First-principles data

Crystal  Space group  Case  Theory  Result
perovskite NaFeF3  -  (001) surface, film thickness 8.1 Å  WC  N(E) within ~0.2 eV of E_F 0.588 states/eV per atom; DOS spin polarization near E_F -100 %; largest atomic spin magnetic moment 3.661 μ_B
tetragonal MgHf2Zr  P4mm, no. 99  (110) surface, film thickness 6.6 Å  rev-vdW-DF2  N(E) within ~0.2 eV of E_F 1.395 states/eV per atom